## Ag4SnSb in P4mm
SevenNet-l3i5 (machine-learned potential) results
lowest optical phonon at the zone centre (negative if imaginary): 35.03 cm⁻¹

## VNi3 in #194, cell parameters taken from VCu3
HISS results
density of states within about 0.2 eV of the Fermi level: 0.278 states/eV per atom
spin polarisation near the Fermi level: 20.19 %
largest spin moment on one atom: 2.555 μB

## MoPd12 in #204
PBEsol results
bulk modulus: 191 GPa

## Pt2Ag3 in #139
HSE06 results
remark: without LO-TO splitting
highest zone-center phonon frequency: 173 cm⁻¹

## C4H12CdI2N4Se4 in Fdd2
DD-r2SCANH results
computed smallest direct gap: 4.163 eV

## C14H16Cl2N2O6 in #2, at p = 2 GPa
mTASK results
computed smallest direct gap: 2.070 eV

## Pb2CdO2I2 in #12
rVV10 results
computed band gap: 2.0 eV

## MnFe3PtCo in #25, cell parameters taken from MnFe3PtPd
r2SCAN results
density of states within about 0.2 eV of the Fermi level: 0.718 states/eV per atom
spin polarisation near the Fermi level: -60.07 %
largest spin moment on one atom: 3.696 μB
orbital moment of the most magnetic element: 0.000 μB